Computed values

baddeleyite-type hafnium oxide, substitutional vanadium on the Hf site | DFT-HSE06 | V–O nearest-neighbour bond length for charge +1 1.69 Å | Δr(V) from the lattice site, q = +1 0.22 Å | V–O nearest-neighbour bond length for charge 0 1.83 Å | Δr(V) from the lattice site, q = 0 0.13 Å | V–O nearest-neighbour bond length for charge -1 2.01 Å | Δr(V) from the lattice site, q = -1 0.06 Å
wurtzite beryllium oxide, substitutional vanadium on the Be site | DFT-r2SCAN | V–O nearest-neighbour bond length for charge +3 1.72 Å | Δr(V) from the lattice site, q = +3 0.12 Å | V–O nearest-neighbour bond length for charge 0 1.93 Å | Δr(V) from the lattice site, q = 0 0.25 Å | V–O nearest-neighbour bond length for charge -1 1.99 Å | Δr(V) from the lattice site, q = -1 0.17 Å